DFT results

Zr4AlInN2 (P-6m2) / PET-OMAD-S (machine-learned potential) / C44 86.02 GPa / polycrystalline Poisson's ratio ν (Hill average) 0.246 / longitudinal wave speed cL in a polycrystal 5.954 km/s / transverse elastic wave velocity in the polycrystal 3.457 km/s / Debye temperature from elastic constants 448.1 K
cubic ZrOS / DFT (LDA) / calculated Eg (direct) 2.951 eV
Ge3 Si1 (P3m1, #156) / GFN1-xTB (tight binding) / cell volume per atom 23.7 Å^3/atom
Sr2TiNbSe6 (P-3m1) / DFT-PBE / cell volume per atom 25.8 Å^3/atom